With r²SCAN+rVV10, we obtain for trifluoroacetylacetone (enol) adsorbed on fluorinated monoclinic HfO2(-111), with 18.3 F per nm² (intact molecule, surface coverage 0.76 nm^-2) (remark: the surface is metastable, as it has a lower form; a bond of the surface opens) a shortest O-Hf bond length between adsorbate and surface of 2.08 Å, a smallest H-acceptor separation among adsorbate-donated O-H···F hydrogen bonds of 1.73 Å, a maximum adsorption-induced O–H bond length change of -0.043 Å, a largest change in d(C–C) from the free to the adsorbed molecule of -0.014 Å and a maximum adsorption-induced C–O bond length change of 0.011 Å.